Calculated properties

PBEsol predicts that Zn-Ti co-doped wurtzite AlN with 8.33% Zn and 8.33% Ti on the cation sites ((0001) epitaxial film, +1% biaxial strain, alloy modeled by one Al40Zn4Ti4N48 SQS) (remark: not checked against measurements) has a basal-plane static dielectric constant at fixed strain of 9.53 and a low-frequency dielectric constant for E ∥ c, clamped cell of 12.81.
r2SCAN+rVV10 predicts that the 4-cation-layer free-standing (111) slab of cubic P-43m HfO2 (adsorbate-free, no symmetry breaking allowed) (remark: not checked against measurements) has an energy of the uncleaved crystal above the bulk monoclinic phase (space group P21/c) of 152.1 meV per cation.